Calculated properties

| Crystal | Symmetry | Case | Functional | Remark | Result |
|---|---|---|---|---|---|
| Fe6CoPt | I4/mmm | - | MS-PBEl | - | density of states within about 0.4 eV of the Fermi energy 0.516 states/eV per atom; spin polarization P close to the Fermi level -35.20 %; maximum spin magnetic moment on a single atom 2.833 μ_B |
| Pd2Ni2GeSi | P4mm | neutral Si-on-Pd antisite (next to 4 Ge, 4 Ni, 4 Pd and 1 Si), 24-atom cell | DFT (r2SCAN) | - | density of states within about 0.4 eV of the Fermi energy 0.339 states/eV per atom |
| Mo3ReS6Se2 | Pmm2, #25 | neutral Se_i, 24 atoms per supercell | DFT-LDA | doubtful: the cells may differ in a second way, such as a distortion that only some of them made, so their differences needn't come from the stated change | density of states within about 0.4 eV of the Fermi energy 0.207 states/eV per atom |
| Au4InSi | P-1, #2 | - | hybrid DFT (HSE06) | - | density of states within about 0.4 eV of the Fermi energy 0.257 states/eV per atom |
| RuFe2Al3 | P4/mmm, #123 | neutral Ru_Al (8-fold site), 24 atoms per supercell | DFT (PBEsol) | doubtful: it relaxed to a cell whose proportions differ from the given one's by over 8% | density of states within about 0.4 eV of the Fermi energy 1.005 states/eV per atom; spin polarization P close to the Fermi level -20.23 %; net spin magnetic moment per cell 4.714 μ_B; maximum spin magnetic moment on a single atom 0.680 μ_B |
| Sc4As2PS | Imma, #74 | - | DFT (PBEsol) | - | density of states within about 0.4 eV of the Fermi energy 0.255 states/eV per atom; maximum zone-centre phonon frequency ω_max of the modelled cell 308.4 1/cm; ΔH_mix relative to Sc4As3S (Cmmm) and Sc4P3S (Cmmm) 6.52 meV/atom |
| VTaC2 | P3, #143 | neutral Va_V (6-fold site), 36 atoms per supercell | hybrid DFT (HSE06) | - | density of states within about 0.4 eV of the Fermi energy 0.249 states/eV per atom |
| Hf6Nb12Al11Hg | Amm2, #38 | - | OFR2 | - | density of states within about 0.4 eV of the Fermi energy 0.711 states/eV per atom |
| YCu3Al2 | Cmmm, #65 | - | DFT (PBEsol) | - | density of states within about 0.4 eV of the Fermi energy 0.398 states/eV per atom |
| Fe6Co2PdNi3 | P2/m, #10 | Ru_Co, 1 out of 4 | DFT (r2SCAN) | - | density of states within about 0.4 eV of the Fermi energy 0.793 states/eV per atom; spin polarization P close to the Fermi level -53.04 %; net spin magnetic moment per cell 43.95 μ_B; maximum spin magnetic moment on a single atom 2.904 μ_B |
| Ba2RhNi | R3m, #160 | neutral Ni_Rh, 28 atoms per supercell | DFT (PBEsol) | - | density of states within about 0.4 eV of the Fermi energy 0.858 states/eV per atom; spin polarization P close to the Fermi level 0.16 %; net spin magnetic moment per cell 3.421 μ_B; maximum spin magnetic moment on a single atom 0.074 μ_B |
| ordered Ta0.5Nb0.5W | P4/mmm, #123 | Ti_Ta, 1 out of 8 | hybrid DFT (HSE06) | - | density of states within about 0.4 eV of the Fermi energy 0.709 states/eV per atom |
| Cu4GaGe | C2/m, #12 | neutral Ga_Cu (next to 7 Cu, 4 Ga and 1 Ge), 24 atoms per supercell | DFT (r2SCAN) | - | density of states within about 0.4 eV of the Fermi energy 0.214 states/eV per atom |
| Sc4RuCo | I422, #97 | - | hybrid DFT (HSE06) | - | density of states within about 0.4 eV of the Fermi energy 0.695 states/eV per atom |
| CaCu2AlS4 | I-42m, #121 | - | vdW-DF3-opt2 | - | density of states within about 0.4 eV of the Fermi energy 0.364 states/eV per atom |
| Y4ScSiTe5 | C2/m, #12 | - | rev-vdW-DF2 | - | density of states within about 0.4 eV of the Fermi energy 0.257 states/eV per atom |